Calculated properties

## KNa2MgH5 (Immm, orthorhombic)
optB88-vdW results
computed energy band gap: 3.08 eV

## Y2Sc6C (Fm-3m, cubic)
DFT-PBEsol results
computed energy band gap: 0.00 eV

## Ba2InO3Br (P4/nmm, tetragonal), +2% biaxial strain in the (001) plane
hybrid DFT (HSE06) results
computed energy band gap: 3.17 eV

## ordered Cd0.5Zn0.5S (P-4m2, tetragonal), at 1.5 GPa
MS2 results
computed energy band gap: 1.81 eV

## Ag3ZrF7 (Cm)
DFT-PBEsol results
computed energy band gap: 1.53 eV

## BaCo2O6 (P-31m, trigonal)
hybrid DFT (HSE06) results
remark: doubtful
computed energy band gap: 0.37 eV

## InGaS2Se (Cmc2_1, orthorhombic), -2.25% uniaxial strain along [010], other dimensions held
HSE06+D3(BJ) results
computed energy band gap: 2.39 eV

## ScPt2Zn (I4/mmm, tetragonal), -2.25% uniaxial strain along [100], other dimensions held
hybrid DFT (HSE06) results
computed energy band gap: 0.00 eV